crystal	space group	case	method	remark	result
Nb₆Au₇ intermetallic	R3̄m	keeping the Nb₆Ni₇ lattice	r2SCAN	-	near-Fermi-level density of states (DOS, window half-width ≈ 0.4 eV) 0.680 states/eV per atom
niobium tungsten selenide (NbW₃Se₈)	Pmm2	-	GFN1-xTB (tight binding)	-	near-Fermi-level density of states (DOS, window half-width ≈ 0.4 eV) 0.360 states/eV per atom
Fe₃CuPtNi₇ intermetallic	Pmmm	-	HSE06	-	near-Fermi-level density of states (DOS, window half-width ≈ 0.4 eV) 0.263 states/eV per atom; spin polarisation in the vicinity of the Fermi level -28.40 %; maximum local spin moment 3.580 Bohr magnetons
Zn₂Ge₂PAs₃	Amm2	-	HSE06	-	near-Fermi-level density of states (DOS, window half-width ≈ 0.4 eV) 0.073 states/eV per atom
yttrium hafnium nitride (Y₅HfN₆)	C2/m	pressure: 15 GPa	MS0	-	near-Fermi-level density of states (DOS, window half-width ≈ 0.4 eV) 0.113 states/eV per atom
Zr4Pt2NiPd	P1	P1 order with 67% unlike pairs	PBEsol	-	near-Fermi-level density of states (DOS, window half-width ≈ 0.4 eV) 0.807 states/eV per atom; ΔE vs. Pm order -2.264 meV/atom
Nb₂VPd₁₂ intermetallic	I4/m	-	PBEsol	-	near-Fermi-level density of states (DOS, window half-width ≈ 0.4 eV) 0.886 states/eV per atom
4Hc-TaSe2	P63mc	+2.25% shear strain between [11-20] and [0001]	optB88-vdW	-	near-Fermi-level density of states (DOS, window half-width ≈ 0.4 eV) 0.688 states/eV per atom
Hf₄Pt₄Zn₃Cd intermetallic	P1̄	(010) biaxial strain, ε = +2.4%	PBEsol	-	near-Fermi-level density of states (DOS, window half-width ≈ 0.4 eV) 0.452 states/eV per atom; energy relative to the unstrained structure 16.59 meV/atom; mean in-plane stress σ_∥ (positive = tensile) 6.329 GPa
Hf4CO	Cmmm	-	PBEsol	-	near-Fermi-level density of states (DOS, window half-width ≈ 0.4 eV) 0.455 states/eV per atom; ΔE vs. I41md order 4.169 meV/atom
titanium cobalt silicide (TiCoSi)	Pnma	pressure: 2 GPa	r2SCAN	-	near-Fermi-level density of states (DOS, window half-width ≈ 0.4 eV) 0.706 states/eV per atom
In4SiS3	Fmmm	-	LDA	-	near-Fermi-level density of states (DOS, window half-width ≈ 0.4 eV) 0.258 states/eV per atom
Hf₃CdHg₂Ga₆ intermetallic	C2/m	pressure: 3 GPa	PBEsol	-	near-Fermi-level density of states (DOS, window half-width ≈ 0.4 eV) 0.319 states/eV per atom
lanthanum chromium silicide (La₂Cr₃Si)	P6₃/mmc	keeping the U₂Cr₃Si lattice	HSE06	-	near-Fermi-level density of states (DOS, window half-width ≈ 0.4 eV) 0.705 states/eV per atom
zirconium niobium carbide (Zr₅NbC₅)	C2/m	+0.75% uniaxial deformation along [001]	optB88-vdW	-	near-Fermi-level density of states (DOS, window half-width ≈ 0.4 eV) 0.344 states/eV per atom
hafnium zirconium niobium selenide (HfZr₂NbSe₈)	I4/mmm	-	r2SCAN	-	near-Fermi-level density of states (DOS, window half-width ≈ 0.4 eV) 0.623 states/eV per atom
Ir4Pt6Ni2CuAu3	P1	-	LDA	-	near-Fermi-level density of states (DOS, window half-width ≈ 0.4 eV) 1.194 states/eV per atom
ordered Sn₀.₂₅Si₀.₇₅Pb₂	P3m1	-	LDA	-	near-Fermi-level density of states (DOS, window half-width ≈ 0.4 eV) 0.520 states/eV per atom
YFeCd₅ intermetallic	P4/mmm	(110) biaxial strain, ε = -1.6%	PBEsol	not the ground state	near-Fermi-level density of states (DOS, window half-width ≈ 0.4 eV) 0.828 states/eV per atom; maximum local spin moment 2.523 Bohr magnetons; energy relative to the unstrained structure 3.450 meV/atom; mean in-plane stress σ_∥ (positive = tensile) -1.655 GPa
In₂B₄PSb₅	P3m1	(0001) biaxial strain, ε = -0.75%	HLE17	-	near-Fermi-level density of states (DOS, window half-width ≈ 0.4 eV) 0.323 states/eV per atom
MoPt₂Al₄ intermetallic	R3̄m	keeping the CrPt₂Al₄ lattice	mBEEF	-	near-Fermi-level density of states (DOS, window half-width ≈ 0.4 eV) 0.605 states/eV per atom
SiSbTe₃	Cm	33% unlike-species pairs, Cm ordering	vdW-DF-cx	-	near-Fermi-level density of states (DOS, window half-width ≈ 0.4 eV) 0.413 states/eV per atom
chromium aluminum nitride (Cr₃AlN₂)	P6₃/mmc	-	PBEsol	-	near-Fermi-level density of states (DOS, window half-width ≈ 0.4 eV) 0.868 states/eV per atom; spin polarisation in the vicinity of the Fermi level 35.64 %; G_Hill 102.1 GPa; isotropic Young's modulus in the Voigt–Reuss–Hill (VRH) scheme 265.2 GPa; C11 328.2 GPa; C12 159.0 GPa
Cu₂HgSnSe₂Te₂	P1	-	PBEsol	-	near-Fermi-level density of states (DOS, window half-width ≈ 0.4 eV) 0.164 states/eV per atom
cobalt nickel silicide (CoNi₄Si₁₀)	C2/m	-3% uniaxial deformation along [001]	r2SCAN	-	near-Fermi-level density of states (DOS, window half-width ≈ 0.4 eV) 0.199 states/eV per atom; energy relative to the unstrained structure 11.60 meV/atom; uniaxial normal stress (compression negative) -9.464 GPa
NbW₃S₇Te	P3m1	-	r2SCAN	-	near-Fermi-level density of states (DOS, window half-width ≈ 0.4 eV) 0.210 states/eV per atom
alpha-Ti₃C₂Si	-	-	PBEsol	-	near-Fermi-level density of states (DOS, window half-width ≈ 0.4 eV) 0.303 states/eV per atom
tantalum ruthenium oxide (TaRu₃O₈)	R3̄	-	AM05	-	near-Fermi-level density of states (DOS, window half-width ≈ 0.4 eV) 0.707 states/eV per atom
L12 Ni₃In	-	AFM stacking of FM (111) layers	LDA	-	near-Fermi-level density of states (DOS, window half-width ≈ 0.4 eV) 1.372 states/eV per atom; maximum local spin moment 0.000 Bohr magnetons
yttrium chromium oxide (Y₃Cr₅O₁₂)	Ia3̄d	-	LDA	-	near-Fermi-level density of states (DOS, window half-width ≈ 0.4 eV) 0.406 states/eV per atom; spin polarisation in the vicinity of the Fermi level 95.52 %; maximum local spin moment 2.840 Bohr magnetons
Fe₂TeS₆	P4₂/mnm	pressure: 5 GPa	LDA	-	near-Fermi-level density of states (DOS, window half-width ≈ 0.4 eV) 0.725 states/eV per atom; spin polarisation in the vicinity of the Fermi level -8.35 %; maximum local spin moment 1.183 Bohr magnetons
Fe₃In₄ intermetallic	C2/m	pressure: 12 GPa	PBEsol	-	near-Fermi-level density of states (DOS, window half-width ≈ 0.4 eV) 0.812 states/eV per atom; maximum local spin moment 1.801 Bohr magnetons